Relaxed structures from a DFT study of O on C's site at the C core of the Lomer edge dislocation in SiC (F-43m)

They can include metastable forms and reference structures, such as a clean host or a free molecule. Learned potentials proposed many of the starting structures, and made any amorphous part.

The defect in the dipole's cell (C279OSi280), relaxed in r2SCAN:
560
Lattice="15.3561 -15.482 -1.5404 15.3562 15.482 1.5401 0 0 12.3218" pbc="T T T"
Si 15.347 -13.814 0.002
C 16.99 -12.72 0.001
C 13.947 -12.646 0.002
Si 15.755 -9.395 0.001
Si 18.833 -9.436 0
Si 12.743 -9.321 0.001
Si 9.729 -9.216 -0.001
C 14.28 -8.267 0
C 17.316 -8.302 0
C 20.434 -8.345 0
C 8.187 -8.206 0
C 11.271 -8.216 0
Si 6.651 -5.17 0
Si 9.724 -5.17 0
Si 12.729 -5.078 0
Si 15.723 -4.992 0
Si 18.809 -4.947 0
Si 21.953 -4.865 0
Si 25.119 -4.859 0
C 8.187 -4.183 0
C 5.182 -4.065 0
C 11.192 -4.065 0
C 14.155 -3.911 0
C 17.201 -3.864 0
C 20.321 -3.79 0
C 26.757 -3.774 0
C 23.537 -3.67 0
Si 7.041 -1.045 0
Si 9.334 -1.045 0
Si 4.197 -0.679 0
Si 12.179 -0.679 0
Si 1.17 -0.584 0
Si 15.208 -0.584 0
Si 18.265 -0.522 0
Si 28.839 -0.52 0
Si 21.401 -0.354 0
Si 25.768 -0.337 0
C 15.086 -14.903 1.54
Si 14.09 -11.56 1.543
Si 17.137 -11.627 1.542
C 18.768 -10.555 1.541
C 15.675 -10.487 1.542
C 12.688 -10.376 1.542
Si 8.187 -7.194 1.54
Si 11.27 -7.195 1.541
Si 14.286 -7.199 1.541
Si 17.324 -7.191 1.541
Si 20.433 -7.195 1.54
Si 23.542 -7.193 1.54
C 6.642 -6.185 1.541
C 9.732 -6.185 1.541
C 12.774 -6.126 1.541
C 15.783 -6.085 1.541
C 18.861 -6.073 1.541
C 21.985 -6.023 1.539
Si 8.188 -3.18 1.541
Si 5.256 -3.023 1.541
Si 11.12 -3.023 1.541
Si 14.028 -2.826 1.541
Si 17.075 -2.764 1.543
Si 20.226 -2.666 1.542
Si 26.857 -2.647 1.534
Si 23.506 -2.501 1.523
C 6.773 -2.053 1.541
C 9.601 -2.053 1.541
C 3.94 -1.761 1.54
C 12.435 -1.761 1.54
C 15.444 -1.673 1.541
C 18.525 -1.617 1.541
C 28.565 -1.607 1.54
C 21.721 -1.482 1.537
C 25.355 -1.412 1.515
Si 6.246 1.438 1.541
Si 10.132 1.437 1.541
Si 3.068 1.601 1.541
Si 13.311 1.601 1.541
Si 16.394 1.665 1.539
Si 19.41 1.759 1.532
Si 27.701 1.765 1.547
Si 22.229 2.034 1.487
C 8.186 2.414 1.541
C 4.792 2.659 1.541
C 11.583 2.66 1.541
C 14.743 2.762 1.541
C 17.791 2.834 1.542
C 26.416 3.045 1.544
C 23.547 3.275 1.502
Si 6.624 5.955 1.541
Si 9.75 5.956 1.541
Si 12.898 6.046 1.541
Si 15.978 6.086 1.541
Si 18.99 6.154 1.54
Si 22.001 6.261 1.538
C 8.187 7.124 1.541
C 11.295 7.141 1.541
C 14.413 7.183 1.541
C 17.453 7.214 1.541
C 20.461 7.264 1.54
Si 19.002 10.402 1.54
Si 12.917 10.54 1.54
Si 16.007 10.489 1.54
C 14.528 11.622 1.54
C 17.575 11.571 1.541
Si 24.868 2.105 1.555
C 20.685 3.045 1.553
C 24.361 1.056 3.04
Si 15.328 -13.818 3.081
C 13.928 -12.652 3.081
C 16.98 -12.722 3.081
Si 15.753 -9.395 3.082
Si 18.833 -9.437 3.081
Si 12.741 -9.323 3.082
Si 9.726 -9.224 3.077
C 14.278 -8.268 3.082
C 17.316 -8.303 3.081
C 20.434 -8.344 3.081
C 8.187 -8.21 3.079
C 11.267 -8.22 3.079
Si 6.651 -5.171 3.081
Si 9.724 -5.17 3.081
Si 12.73 -5.079 3.082
Si 15.724 -4.992 3.082
Si 18.811 -4.947 3.082
Si 21.958 -4.864 3.077
Si 25.117 -4.858 3.075
C 8.187 -4.183 3.081
C 5.182 -4.065 3.082
C 11.193 -4.066 3.081
C 14.156 -3.912 3.082
C 17.203 -3.864 3.083
C 20.324 -3.79 3.082
C 26.751 -3.77 3.074
C 23.541 -3.665 3.07
Si 7.04 -1.043 3.081
Si 9.337 -1.043 3.081
Si 4.187 -0.679 3.081
Si 12.191 -0.679 3.081
Si 1.142 -0.583 3.081
Si 15.239 -0.584 3.08
Si 18.341 -0.516 3.077
Si 28.756 -0.512 3.081
Si 21.536 -0.363 3.069
Si 25.565 -0.354 3.082
C 5.905 0.378 3.08
C 10.472 0.378 3.081
C 2.811 0.517 3.08
C 13.566 0.516 3.08
C 16.651 0.577 3.079
C 19.749 0.671 3.077
C 27.35 0.679 3.08
C 22.728 1.06 3.066
Si 8.188 3.585 3.081
Si 4.916 3.767 3.081
Si 11.461 3.767 3.081
Si 14.598 3.854 3.081
Si 17.647 3.918 3.08
Si 20.597 4.086 3.075
Si 26.494 4.099 3.085
Si 23.545 4.257 3.061
C 6.6 4.792 3.081
C 9.775 4.793 3.081
C 12.963 4.928 3.081
C 16.058 4.995 3.082
C 19.047 5.105 3.084
C 22.017 5.246 3.071
C 25.074 5.249 3.073
Si 11.294 8.29 3.08
Si 14.406 8.293 3.081
Si 17.446 8.28 3.081
Si 20.461 8.284 3.081
C 12.865 9.416 3.08
C 15.947 9.398 3.081
C 18.957 9.356 3.081
C 9.741 9.464 3.079
Si 14.658 12.719 3.083
Si 17.704 12.655 3.082
C 16.287 13.812 3.081
C 15.078 -14.904 4.621
Si 14.083 -11.564 4.621
Si 17.132 -11.629 4.621
C 18.766 -10.556 4.621
C 15.671 -10.489 4.621
C 12.681 -10.38 4.621
Si 8.187 -7.198 4.621
Si 11.268 -7.198 4.621
Si 14.286 -7.199 4.621
Si 17.324 -7.191 4.622
Si 20.435 -7.194 4.62
Si 23.543 -7.192 4.619
C 6.643 -6.187 4.621
C 9.732 -6.187 4.621
C 12.773 -6.127 4.621
C 15.784 -6.085 4.622
C 18.863 -6.073 4.622
C 21.988 -6.021 4.619
Si 8.188 -3.179 4.621
Si 5.254 -3.022 4.621
Si 11.122 -3.021 4.621
Si 14.035 -2.824 4.621
Si 17.089 -2.759 4.621
Si 20.247 -2.662 4.62
Si 26.839 -2.656 4.62
Si 23.533 -2.522 4.618
C 6.773 -2.052 4.621
C 9.603 -2.052 4.621
C 3.936 -1.76 4.621
C 12.441 -1.761 4.621
C 15.457 -1.672 4.621
C 18.549 -1.612 4.62
C 28.54 -1.607 4.62
C 21.763 -1.476 4.618
C 25.325 -1.469 4.616
Si 6.242 1.437 4.621
Si 10.137 1.437 4.621
Si 3.059 1.6 4.621
Si 13.321 1.599 4.621
Si 16.411 1.662 4.62
Si 19.434 1.753 4.617
Si 27.663 1.76 4.623
Si 22.254 2.072 4.61
Si 24.837 2.083 4.612
C 8.187 2.414 4.621
C 4.788 2.659 4.621
C 11.589 2.659 4.621
C 14.754 2.76 4.621
C 17.809 2.828 4.62
C 20.701 3.039 4.62
C 26.393 3.042 4.619
C 23.546 3.31 4.613
Si 6.624 5.956 4.621
Si 9.751 5.956 4.621
Si 12.899 6.046 4.621
Si 15.98 6.086 4.622
Si 18.991 6.155 4.621
Si 22.005 6.254 4.616
C 8.187 7.124 4.62
C 11.296 7.141 4.621
C 14.414 7.182 4.622
C 17.454 7.215 4.622
C 20.465 7.26 4.619
Si 19.002 10.402 4.622
Si 12.914 10.543 4.619
Si 16.006 10.49 4.622
C 14.526 11.622 4.622
C 17.575 11.571 4.622
Si 15.328 -13.818 6.16
C 13.928 -12.652 6.161
C 16.98 -12.722 6.161
Si 15.753 -9.396 6.16
Si 18.833 -9.437 6.16
Si 12.741 -9.323 6.16
Si 9.726 -9.224 6.164
C 14.278 -8.269 6.16
C 17.316 -8.303 6.16
C 20.435 -8.344 6.161
C 8.187 -8.21 6.163
C 11.267 -8.22 6.163
Si 6.651 -5.17 6.161
Si 9.724 -5.169 6.161
Si 12.731 -5.078 6.161
Si 15.728 -4.99 6.161
Si 18.816 -4.945 6.161
Si 21.962 -4.867 6.161
Si 25.119 -4.864 6.161
C 8.188 -4.183 6.161
C 5.181 -4.065 6.161
C 11.194 -4.065 6.161
C 14.159 -3.911 6.161
C 17.209 -3.861 6.161
C 20.333 -3.786 6.161
C 26.752 -3.779 6.161
C 23.543 -3.677 6.161
Si 7.04 -1.042 6.161
Si 9.337 -1.042 6.161
Si 4.184 -0.679 6.161
Si 12.194 -0.679 6.161
Si 1.136 -0.583 6.161
Si 15.244 -0.584 6.161
Si 18.348 -0.516 6.161
Si 28.745 -0.513 6.161
Si 21.543 -0.364 6.161
Si 25.545 -0.361 6.161
C 5.903 0.377 6.161
C 10.474 0.377 6.161
C 2.808 0.516 6.161
C 13.57 0.515 6.161
C 16.657 0.576 6.161
C 19.755 0.67 6.161
C 27.338 0.675 6.161
C 22.725 1.065 6.161
C 24.361 1.063 6.161
Si 8.188 3.585 6.161
Si 4.914 3.766 6.161
Si 11.463 3.766 6.161
Si 14.602 3.852 6.161
Si 17.654 3.914 6.161
Si 20.607 4.086 6.161
Si 26.482 4.094 6.161
Si 23.543 4.271 6.161
C 6.599 4.792 6.161
C 9.776 4.793 6.161
C 12.965 4.928 6.161
C 16.062 4.993 6.161
C 19.053 5.1 6.161
C 22.015 5.253 6.161
C 25.074 5.255 6.161
Si 11.293 8.291 6.16
Si 14.405 8.294 6.161
Si 17.445 8.281 6.162
Si 20.463 8.281 6.161
C 12.863 9.418 6.16
C 15.946 9.399 6.162
C 18.959 9.354 6.162
C 9.742 9.465 6.158
Si 14.645 12.725 6.162
Si 17.698 12.657 6.161
C 16.277 13.812 6.161
C 15.086 -14.903 7.702
Si 14.09 -11.56 7.698
Si 17.137 -11.627 7.7
C 18.769 -10.555 7.701
C 15.675 -10.487 7.7
C 12.688 -10.377 7.7
Si 8.187 -7.194 7.702
Si 11.271 -7.195 7.701
Si 14.287 -7.199 7.7
Si 17.325 -7.191 7.7
Si 20.435 -7.194 7.701
Si 23.543 -7.193 7.702
C 6.642 -6.185 7.701
C 9.733 -6.185 7.701
C 12.775 -6.126 7.7
C 15.784 -6.086 7.7
C 18.863 -6.073 7.7
C 21.988 -6.021 7.703
Si 8.188 -3.179 7.701
Si 5.254 -3.022 7.701
Si 11.122 -3.021 7.701
Si 14.035 -2.825 7.701
Si 17.089 -2.759 7.701
Si 20.247 -2.662 7.702
Si 26.839 -2.656 7.702
Si 23.533 -2.522 7.704
C 6.773 -2.052 7.701
C 9.603 -2.052 7.701
C 3.936 -1.761 7.701
C 12.441 -1.761 7.701
C 15.457 -1.672 7.701
C 18.549 -1.612 7.702
C 28.54 -1.607 7.702
C 21.763 -1.476 7.703
C 25.325 -1.469 7.706
Si 6.242 1.437 7.701
Si 10.137 1.437 7.701
Si 3.059 1.599 7.701
Si 13.321 1.599 7.701
Si 16.41 1.661 7.702
Si 19.433 1.753 7.705
Si 27.663 1.76 7.699
Si 22.254 2.072 7.712
Si 24.837 2.083 7.71
C 8.187 2.414 7.701
C 4.788 2.659 7.701
C 11.589 2.659 7.701
C 14.754 2.76 7.701
C 17.809 2.828 7.702
C 20.7 3.039 7.702
C 26.393 3.042 7.702
C 23.546 3.31 7.709
Si 6.625 5.956 7.701
Si 9.751 5.957 7.701
Si 12.898 6.047 7.701
Si 15.979 6.086 7.701
Si 18.991 6.155 7.701
Si 22.005 6.254 7.706
C 8.188 7.125 7.701
C 11.295 7.142 7.701
C 14.413 7.183 7.701
C 17.454 7.214 7.7
C 20.465 7.26 7.703
Si 19.001 10.402 7.701
Si 12.913 10.542 7.701
Si 16.004 10.492 7.701
C 14.523 11.624 7.701
C 17.573 11.572 7.701
Si 15.347 -13.815 9.24
C 16.99 -12.72 9.241
C 13.947 -12.646 9.24
Si 15.755 -9.395 9.24
Si 18.834 -9.436 9.241
Si 12.743 -9.321 9.24
Si 9.729 -9.216 9.242
C 14.28 -8.267 9.241
C 17.317 -8.303 9.241
C 20.434 -8.344 9.241
C 8.187 -8.206 9.242
C 11.271 -8.216 9.241
Si 6.651 -5.17 9.241
Si 9.724 -5.169 9.241
Si 12.73 -5.078 9.24
Si 15.724 -4.993 9.24
Si 18.812 -4.948 9.239
Si 21.958 -4.864 9.245
Si 25.117 -4.858 9.247
C 8.187 -4.183 9.241
C 5.181 -4.065 9.241
C 11.193 -4.065 9.241
C 14.157 -3.912 9.24
C 17.203 -3.865 9.239
C 20.324 -3.791 9.239
C 26.751 -3.77 9.247
Si 7.04 -1.043 9.241
Si 9.337 -1.043 9.241
Si 4.187 -0.679 9.241
Si 12.191 -0.679 9.242
Si 1.142 -0.583 9.241
Si 15.239 -0.584 9.242
Si 18.341 -0.516 9.245
Si 28.756 -0.513 9.24
Si 25.565 -0.354 9.24
C 5.905 0.378 9.242
C 10.471 0.377 9.242
C 2.812 0.516 9.242
C 13.566 0.516 9.242
C 16.651 0.577 9.243
C 19.749 0.67 9.245
C 27.35 0.678 9.242
Si 8.188 3.585 9.241
Si 4.916 3.767 9.241
Si 11.461 3.767 9.241
Si 14.598 3.854 9.241
Si 17.647 3.918 9.242
Si 20.597 4.086 9.247
Si 26.494 4.099 9.237
C 6.6 4.793 9.241
C 9.775 4.793 9.241
C 12.962 4.929 9.241
C 16.057 4.996 9.24
C 19.047 5.105 9.238
C 25.074 5.249 9.249
Si 11.293 8.291 9.243
Si 14.405 8.294 9.242
Si 17.445 8.281 9.241
Si 20.461 8.284 9.241
C 12.863 9.418 9.243
C 15.946 9.398 9.24
C 18.957 9.356 9.241
C 9.742 9.465 9.244
Si 14.645 12.724 9.241
Si 17.698 12.657 9.241
C 16.277 13.812 9.241
C 23.541 -3.665 9.252
Si 21.536 -0.363 9.253
C 22.728 1.06 9.256
C 24.361 1.056 9.282
Si 23.545 4.257 9.261
C 22.017 5.246 9.251
C 15.127 -14.9 10.782
Si 14.094 -11.559 10.782
Si 17.139 -11.626 10.782
C 18.77 -10.555 10.782
C 15.678 -10.486 10.782
C 12.69 -10.376 10.782
Si 8.187 -7.193 10.782
Si 11.271 -7.194 10.781
Si 14.287 -7.199 10.781
Si 17.324 -7.191 10.781
Si 20.433 -7.195 10.782
Si 23.542 -7.193 10.782
C 6.641 -6.185 10.782
C 9.733 -6.185 10.781
C 12.775 -6.125 10.781
C 15.784 -6.085 10.781
C 18.862 -6.073 10.781
C 21.985 -6.023 10.783
Si 8.188 -3.18 10.781
Si 5.256 -3.023 10.781
Si 11.12 -3.023 10.781
Si 14.028 -2.826 10.781
Si 17.075 -2.764 10.779
Si 20.226 -2.666 10.779
Si 26.857 -2.647 10.788
Si 23.506 -2.501 10.799
C 6.773 -2.053 10.781
C 9.601 -2.053 10.781
C 3.94 -1.761 10.782
C 12.435 -1.761 10.782
C 15.444 -1.673 10.782
C 18.525 -1.617 10.78
C 28.565 -1.607 10.782
C 21.721 -1.483 10.785
C 25.355 -1.412 10.807
Si 6.246 1.438 10.781
Si 10.132 1.437 10.781
Si 3.068 1.601 10.781
Si 13.311 1.601 10.781
Si 16.394 1.665 10.783
Si 19.41 1.759 10.79
Si 27.701 1.765 10.775
Si 22.229 2.034 10.835
Si 24.868 2.105 10.767
C 8.187 2.414 10.781
C 4.792 2.659 10.781
C 11.583 2.66 10.781
C 14.743 2.762 10.781
C 17.79 2.834 10.78
C 20.685 3.045 10.769
C 26.416 3.044 10.777
C 23.547 3.275 10.819
Si 6.624 5.956 10.782
Si 9.75 5.956 10.782
Si 12.897 6.047 10.782
Si 15.978 6.086 10.781
Si 18.99 6.154 10.781
Si 22.001 6.261 10.784
C 8.187 7.124 10.782
C 11.295 7.141 10.782
C 14.413 7.183 10.781
C 17.453 7.214 10.781
C 20.461 7.264 10.781
Si 19.001 10.402 10.781
Si 12.914 10.543 10.784
Si 16.006 10.489 10.78
C 14.526 11.622 10.78
C 17.574 11.571 10.781
C 5.91 0.378 12.322
C 10.464 0.378 12.322
C 2.827 0.518 12.322
C 13.547 0.517 12.322
C 16.601 0.579 12.322
C 19.618 0.661 12.322
C 27.47 0.668 12.322
C 22.412 1.064 12.322
O 24.978 1.209 12.322
Si 8.188 3.585 12.322
Si 4.917 3.767 12.322
Si 11.46 3.767 12.322
Si 14.596 3.855 12.322
Si 17.645 3.918 12.322
Si 20.599 4.08 12.322
Si 26.493 4.104 12.322
Si 23.541 4.281 12.322
C 6.6 4.792 12.322
C 9.774 4.793 12.322
C 12.961 4.929 12.322
C 16.055 4.996 12.322
C 19.047 5.103 12.322
C 22.011 5.255 12.322
C 25.078 5.259 12.322
Si 11.294 8.29 12.323
Si 14.405 8.293 12.322
Si 17.445 8.28 12.322
Si 20.46 8.285 12.322
C 12.865 9.416 12.322
C 15.946 9.398 12.322
C 18.956 9.357 12.322
C 9.741 9.464 12.324
Si 14.658 12.719 12.319
Si 17.704 12.655 12.321
C 16.287 13.812 12.322
